{"formula": "WTeSe/WSSe heterobilayer", "xc": "r²SCAN+rVV10 with HSE06 band edges", "electron barrier from the lower sheet into the upper [eV]": -0.568}
{"formula": "WSSe/BiOBr heterobilayer", "xc": "r²SCAN+rVV10 with HSE06 band edges", "electron barrier from the lower sheet into the upper [eV]": 1.52}